Simulation summary

HSE03 run on CuMg5Rh6 in #12, Fe-on-Rh substitution (next to 2 Cu, 6 Mg and 6 Rh), 1 in 12 finished: density of states within about 0.4 eV of the Fermi energy = 0.455 states/eV per atom, spin polarisation in the vicinity of the Fermi level = -1.57 %, total magnetic moment per cell = 3.583 μB, maximum spin magnetic moment on a single atom = 3.510 μB
TASK run on NbW2S5Te in Cm, As substituting for S (site 2 of 5), 10% As finished: density of states within about 0.4 eV of the Fermi energy = 0.404 states/eV per atom
DFT-LDA run on Pd6Pt2ZnCd3 in I4mm finished: density of states within about 0.4 eV of the Fermi energy = 0.757 states/eV per atom
HSE run on Cs3O4Os in #139, neutral Cs-site vacancy (8-fold site), 32-atom cell finished: density of states within about 0.4 eV of the Fermi energy = 0.174 states/eV per atom, spin polarisation in the vicinity of the Fermi level = 100 %, total magnetic moment per cell = 3 μB, maximum spin magnetic moment on a single atom = 0.326 μB
GGA-PBEsol run on La3S2Se in #164 finished: density of states within about 0.4 eV of the Fermi energy = 0.554 states/eV per atom
GGA-PBEsol run on Fe2Ru3CoAl6 in Amm2 finished: density of states within about 0.4 eV of the Fermi energy = 0.810 states/eV per atom, spin polarisation in the vicinity of the Fermi level = -44.94 %, maximum spin magnetic moment on a single atom = 1.632 μB, mixing enthalpy with respect to Cmmm Fe5CoAl6 and Cmmm Ru5CoAl6 = 3.878 meV atom⁻¹
HSE run on HfNi2Si3Ti2 in #6, neutral Ni antisite on the Ti site (9-fold site), 32-atom cell finished: density of states within about 0.4 eV of the Fermi energy = 0.530 states/eV per atom
r²SCAN run on La2InBi5 in Cmmm, Ge substituting for In, 1 in 4 finished: density of states within about 0.4 eV of the Fermi energy = 0.552 states/eV per atom
r2SCAN+SOC run on AgCu in #166, Cd-on-Ag substitution (site 3 of 3), 6.67% Cd finished: density of states within about 0.4 eV of the Fermi energy = 0.267 states/eV per atom
GGA-PBEsol run on MoNbZr in #74, W-on-Mo substitution, 25% W finished: density of states within about 0.4 eV of the Fermi energy = 1.044 states/eV per atom
MS-PBEl run on Rh3Ru4 in #176, neutral Rh-site vacancy, 28-atom cell finished: density of states within about 0.4 eV of the Fermi energy = 1.003 states/eV per atom
HSE run on Au2CuSn3 in #63, Pt-on-Au substitution, 12.5% Pt finished: density of states within about 0.4 eV of the Fermi energy = 0.316 states/eV per atom
GGA-PBEsol run on AgCd2MgY4 in #107 finished: density of states within about 0.4 eV of the Fermi energy = 0.950 states/eV per atom, mixing enthalpy with respect to P4/mmm Mg3Y4Ag and P4/mmm Cd3Y4Ag = 0.049 meV atom⁻¹
r2SCAN+D3(BJ) run on Bi2IrSc4 in #15, Pt-on-Ir substitution, 1 in 4 finished: density of states within about 0.4 eV of the Fermi energy = 0.599 states/eV per atom
r2SCAN+D3(BJ)+SOC run on delta′-NNb finished: density of states within about 0.4 eV of the Fermi energy = 0.189 states/eV per atom
r2SCAN+D3(BJ)+SOC run on MgO8Rh3Zn2 in #166, neutral Rh-site vacancy, 28-atom cell finished: density of states within about 0.4 eV of the Fermi energy = 0.525 states/eV per atom